Computed values

According to r²SCAN, Tb₂SiO₄Se (No. 57) has an EFG V_zz (Si) of 2.32 ×10²¹ V/m², an EFG asymmetry parameter η at the Si site of 0.13, an EFG V_zz (Se) of 4.24 ×10²¹ V/m² and an EFG asymmetry parameter η at the Se site of 0.78. At the r²SCAN level, MgNiPdZn (F-43m) shows a plasma frequency of 6.52 eV, an rms Fermi velocity ⟨v_F²⟩^(1/2) of 6.93 ×10⁵ m/s, an interconnect figure of merit ρλ of 9.36 ×10⁻¹⁶ Ω m² and a current spin polarisation P of 31 %. At the r2SCAN+rVV10 level, PmBr2F (R3m) shows a valence-band separation E_v1 − E_v2 of 0.14 eV. At the r²SCAN level, Ce₃PrPm₂N₆ (No. 12) shows a plasma frequency of 2.31 eV, an rms Fermi velocity ⟨v_F²⟩^(1/2) of 2.52 ×10⁵ m/s, an interconnect figure of merit ρλ of 27.3 ×10⁻¹⁶ Ω m², a minimum plasma frequency of 1.86 eV, a Drude plasma energy (maximum over directions) of 2.51 eV and a best-axis ρλ of 23.6 ×10⁻¹⁶ Ω m².